First-principles data

Compound; Symmetry; System; Method; Remark; Result
cubic Ti₂C; -; after r2SCAN structural relaxation; PBEsol + Boltzmann transport with a constant relaxation time; the same calculation in r2SCAN missed its lab check on Hall coefficients for a constant mean free path; ordinary low-field Hall coefficient R_H at 295 K (negative for electrons) 2.87 ×10⁻¹⁰ m³/C
CrB-type YGe; -; structure optimized with r2SCAN, axes chosen so that b > a > c; r2SCAN + spin-orbit coupling + Boltzmann transport with a constant mean free path; "the same calculation in r2SCAN missed its lab check; a component's sign depends on the scattering that is assumed; so anisotropic that a polycrystal's value can lie far from the mean"; "ordinary low-field Hall coefficient R_H for B ∥ a at 295 K (negative for electrons) -0.183 ×10⁻¹⁰ m³/C; weak-field ordinary Hall coefficient at 295 K with the magnetic field along the b axis 2.07 ×10⁻¹⁰ m³/C; weak-field ordinary Hall constant at 295 K for a c-axis field (positive if hole-like) 5.61 ×10⁻¹⁰ m³/C; direction-averaged ordinary low-field Hall coefficient R_H at 295 K (negative for electrons) 2.50 ×10⁻¹⁰ m³/C"
CsCl-type RhIn; #221; after r2SCAN structural relaxation; PBEsol + Boltzmann transport with a constant relaxation time; "the same calculation in r2SCAN missed its lab check on Hall coefficients for a constant mean free path; the lattice has imaginary phonons at 295 K in one or more functionals; the mean Hall coefficient's sign depends on the scattering that is assumed"; ordinary low-field Hall coefficient R_H at 295 K (negative for electrons) 1.79 ×10⁻¹⁰ m³/C
antiperovskite La₃InN; #221; after r2SCAN structural relaxation; r2SCAN + Boltzmann transport with a constant relaxation time; "this method missed its lab check on Hall coefficients for a constant mean free path; without dispersion, so weakly bound layers or chains may lie too far apart"; ordinary low-field Hall coefficient R_H at 295 K (negative for electrons) -3.62 ×10⁻¹⁰ m³/C
half-Heusler HfRuSb; -; -; PBEsol + Boltzmann transport with electron-phonon scattering; the same calculation in r2SCAN missed its lab check on Hall coefficients for a constant mean free path; "ordinary low-field Hall coefficient R_H at 295 K (negative for electrons) 2.53 ×10⁻¹⁰ m³/C; phonon-limited Hall mobility μ_H at 295 K 5.4 cm²/(V s)"
tetragonal SrPd₂P₂; #139; after r2SCAN structural relaxation; LAK + Boltzmann transport with a constant mean free path; "the same calculation in r2SCAN missed its lab check; the mean Hall coefficient's sign depends on the scattering that is assumed"; "ordinary low-field Hall coefficient R_H for B ∥ a at 295 K (negative for electrons) 0.199 ×10⁻¹⁰ m³/C; weak-field ordinary Hall constant at 295 K for a c-axis field (positive if hole-like) 0.243 ×10⁻¹⁰ m³/C; direction-averaged ordinary low-field Hall coefficient R_H at 295 K (negative for electrons) 0.213 ×10⁻¹⁰ m³/C"
hexagonal SrPtAs; #194; after r2SCAN structural relaxation; PBEsol + Boltzmann transport with a constant relaxation time; "the same calculation in r2SCAN missed its lab check on Hall coefficients for a constant mean free path; so anisotropic that a polycrystal's value can lie far from the mean"; "ordinary low-field Hall coefficient R_H for B ∥ a at 295 K (negative for electrons) 2.48 ×10⁻¹⁰ m³/C; weak-field ordinary Hall constant at 295 K for a c-axis field (positive if hole-like) 5.17 ×10⁻¹⁰ m³/C; direction-averaged ordinary low-field Hall coefficient R_H at 295 K (negative for electrons) 3.38 ×10⁻¹⁰ m³/C"
CsCl-type YIn; -; after r2SCAN structural relaxation; r2SCAN + spin-orbit coupling + Boltzmann transport with a constant relaxation time; the same calculation in r2SCAN missed its lab check on Hall coefficients for a constant mean free path; ordinary low-field Hall coefficient R_H at 295 K (negative for electrons) -11.9 ×10⁻¹⁰ m³/C